Q: What does HSE06 on r2SCAN geometries give for an O atom (bonded to 2 In, 1 Ga and 1 Zn; 3.57 Å from the defect) at an O vacancy (charge +2; the missing O was bonded to 2 In and 1 Zn; nearest metals Zn at 2.0 Å, In at 2.5 Å, In at 2.6 Å, Zn at 2.8 Å and Zn at 3.0 Å) in InGaZnO4 quenched into the amorphous state at 270 K ps⁻¹ (remark: such values missed their lab check; a learned potential made the glass; includes a lasting rearrangement of the glass)?
A: The NQCC C_Q for ¹⁷O is 3.28 MHz.